Computed values

| crystal | space group | functional | result |
|---|---|---|---|
| STeTi | P-6m2 | r2SCAN+D3(BJ)+SOC | density of states N(E) averaged over approximately E_F ± 0.2 eV 0.745 states/eV per atom; maximum atom-resolved spin moment 0.021 μ_B |
| CaO2Zn | P3121 | DFT (PBEsol) | lowest zone-center optical phonon frequency (negative if imaginary) 31.27 cm^-1; average ε_∞ 3.987; polarization-averaged long-wavelength refractive index 1.997; signed birefringence (n_ε − n_ω) 0.009 |